Calculated properties

At the rev-vdW-DF2 level, adsorbed CH2C on N/Ti-terminated TiN(100) shows a d_min(C–N), adsorbate C to surface N of 1.40 angstrom, a d_min(C–Ti), adsorbate C to surface Ti of 2.10 angstrom, a carbon–carbon bond length in the adsorbate of 1.38 angstrom and a longest C-H bond length in the adsorbate of 1.10 angstrom.